Calculated properties

Within MS-B86bl, Y3IrCuNiAl3 in P-62m, #189 (remark: doubtful: it includes the strain energy of another functional's geometry) is found to have a total energy with respect to the P-6-ordered phase of 0.998 meV/atom.
Mg3Y3RhCuZn in P-62c, #190 was studied in GAM (remark: doubtful: it includes the strain energy of another functional's geometry), where its total energy with respect to the P-6-ordered phase equals 13.90 meV/atom.
Within DFT (LDA), Zr3PtPdNiAl3 in P-62c, #190 (remark: doubtful: it includes the strain energy of another functional's geometry) is found to have a total energy with respect to the P-6-ordered phase of -1.614 meV/atom.